First-principles data

We ran HSE on a Ge dangling bond back-bonded to three Ge atoms near the SiO2/Ge(001) interface (1.0 angstroms inside the germanium from interface 2) (remark: one site in one model; one charge is only metastable; this method failed its lab check on Si and SiC) and found that its vertical level above valence band of Ge (charge 0 to -1) is 0.34 eV, its relaxation energy after the vertical transition (charge 0 to -1) is 0.41 eV and its mass-weighted displacement ΔQ between the charge states (0/-1) is 4.6 amu^½ Å.